DFT results

Task: estimate the r2SCAN + SOC result for L12 Al₃Lu [No. 221] (remark: not checked against measurements).
Answer: Fermi surface area summed over both spins 23.0 Å⁻², mean Fermi velocity 10.4 ×10⁵ m/s and density of states at the Fermi level 0.281 states/(eV atom)

Q: What does r2SCAN + SOC give for cubic zirconium trialuminide (remark: not checked against measurements)?
A: The Fermi surface area summed over both spins is 31.4 Å⁻², the mean Fermi velocity is 9.20 ×10⁵ m/s and the density of states at the Fermi level is 0.402 states/(eV atom).

Task: estimate the LAK result for CaAg [No. 63] (remark: not checked against measurements).
Answer: Fermi surface area summed over both spins 23.1 Å⁻², mean Fermi velocity 7.27 ×10⁵ m/s and density of states at the Fermi level 0.646 states/(eV atom)

Q: What does RPBE give for LiBi [P4/mmm] (remark: not checked against measurements)?
A: The Fermi surface area summed over both spins is 29.4 Å⁻², the mean Fermi velocity is 13.9 ×10⁵ m/s and the density of states at the Fermi level is 0.345 states/(eV atom).

Q: What does r2SCAN + SOC give for CrB-type scandium monosilicide (remark: not checked against measurements)?
A: The Fermi surface area summed over both spins is 20.5 Å⁻², the mean Fermi velocity is 4.92 ×10⁵ m/s and the density of states at the Fermi level is 0.490 states/(eV atom).

Q: What does r2SCAN meta-GGA give for Li₂PdAl [No. 216] (remark: not checked against measurements)?
A: The Fermi surface area summed over both spins is 37.0 Å⁻², the mean Fermi velocity is 9.78 ×10⁵ m/s and the density of states at the Fermi level is 0.348 states/(eV atom).

Task: estimate the r2SCAN + SOC result for ditantalum nitride [No. 164] (remark: not checked against measurements).
Answer: Fermi surface area summed over both spins 29.2 Å⁻², mean Fermi velocity 7.91 ×10⁵ m/s and density of states at the Fermi level 0.349 states/(eV atom)

Q: What does r2SCAN + SOC give for LiPd [P-6m2] (remark: not checked against measurements)?
A: The Fermi surface area summed over both spins is 25.6 Å⁻², the mean Fermi velocity is 9.47 ×10⁵ m/s and the density of states at the Fermi level is 0.258 states/(eV atom).